Formula  System  Method  Remark  Calculated change in the band gap on doping (between the host-like band edges) [eV]
Zn-substituted AlAs (F-43m, 3.12% Zn occupancy on the Al site, 6.8×10²⁰ cm⁻³)  neutral dopants on a regular lattice, r2SCAN cell of the dopant-free crystal, SOC off  TASK on r2SCAN geometries  the same calculation in HSE06 missed its lab check  -0.054